Calculations on C2H4* → 2 CH2* on Al-terminated Ni2Al3(10-11) with harmonic transition-state theory on optB88-vdW//rev-vdW-DF2 (remark: the same calculation in rev-vdW-DF2 missed its lab check on barriers) yield a log10 of the forward rate constant in s⁻¹ (200 °C) of -4.1, a log10 of the forward rate constant in s⁻¹ (300 °C) of -1.0, a log10 of the forward rate constant in s⁻¹ (400 °C) of 1.1, a log10 of the backward rate constant in s⁻¹ (300 °C, per site at unit coverages) of -4.1 and a log10 of the reaction probability per collision from the gas (300 °C) of -3.0.
With r²SCAN, we obtain for an O atom (bonded to 2 In and 2 Zn; 2.83 Å from the defect) at an O vacancy holding two H (charge 0; as two H on metals; the missing O was bonded to 4 In; nearest metals In at 2.1 Å, In at 2.3 Å, In at 2.4 Å, In at 2.8 Å and Zn at 3.7 Å) in amorphous indium zinc oxide with an atomic In:Zn ratio of 2:1 (remark: not checked against measurements; a learned potential made the glass; with the core hole its sign may differ) an initial-state O 1s binding-energy shift (relative to its element's mean in the defect-free film) of 0.01 eV and an initial-state O 1s binding-energy shift (relative to the same atom without the defect) of 0.22 eV.